Compound, Space group, System, Functional, Remark, Result
ZrTa2C3, "P-3m1, #164", +3.6% (0001) biaxial strain, DFT (r2SCAN), -, lattice parameter along the a axis 3.328 angstrom; c 15.40 angstrom; mass density 10.99 g cm⁻³; ⟨d_NN⟩ 2.300 angstrom; distance from zirconium to the closest atom in its first coordination shell 2.352 angstrom; longest Zr–neighbour distance in the first coordination sphere 2.367 angstrom
NaFeTiF6, "P321, #150", -, PBE+U, -, heat of formation -3.14 eV per atom
PbSi7C8, P3m1, -, DFT (PBE), -, V/N 11.4 Å3/atom
MnFe, "P4/nmm, #129", +1.5% (001) biaxial strain, MEAM (force field), -, V/N 12.2 Å3/atom
half-Heusler LiAlGe, -, -, DFT (r2SCAN), -, theoretical smallest valence-to-conduction band gap at the same k-point 1.868 eV
W6Ir5Pt, Pmm2, -, DFT (r2SCAN), -, lattice parameter along the a axis 2.763 angstrom; cell parameter along the b axis 13.41 angstrom; c 4.858 angstrom; mass density 20.84 g cm⁻³; ⟨d_NN⟩ 2.722 angstrom; distance from iridium to the closest atom in its first coordination shell 2.697 angstrom
Ge4SiC3, "P3m1, #156", pressure: 1.5 GPa, DFT (r2SCAN), -, average DOS within approximately ±0.2 eV of the Fermi level 0.316 states/eV per atom
Mn2NiHgAl4, "Pmmm, #47", cell parameters taken from Mn2NiZnAl4, DFT (PBE), -, theoretical bandgap energy 0.00 eV
CdI2, -, sheet, HSE06@PBE, -, theoretical bandgap energy 3.37 eV
Au2NiSn, "Fm-3m, #225", -, DFT (PBEsol), -, V/N 16.5 Å3/atom
La2FeAlO6, "P4/mmm, #123", pressure: 10 GPa, vdW-DF-cx, doubtful, largest atomic spin magnetic moment 2.128 μB
SnZnO2, "P4mm, #99", -, DFT-LDA, -, average DOS within approximately ±0.4 eV of the Fermi level 0.165 states/eV per atom